| crystal | functional | remark | rate per path of descending the step by exchange (250 °C) [s⁻¹] | rate per path of descending the step by exchange (400 °C) [s⁻¹] |
|---|---|---|---|---|
| single Cu adatom at an Ta-substituted A-type step of Cu(111), with every second edge atom replaced by Ta | transition-state theory on RPBE with r2SCAN+rVV10's prefactor | the same calculation in r2SCAN+rVV10 missed its lab check on barriers; the added element's arrangement is assumed; the prefactor is assumed, and may be tenfold off; only a scale, as the barrier is under 3 kT | 1.1e+11 | 2.1e+11 |